Simulation summary

## SrCoCmSbO6 in No. 8
r²SCAN+U results
nearest neighbours (Sb–O): 1.97 Å
nearest neighbours (Co–O): 2.08 Å
nearest neighbours (Cm–O): 2.36 Å
nearest neighbours (Sr–O): 2.43 Å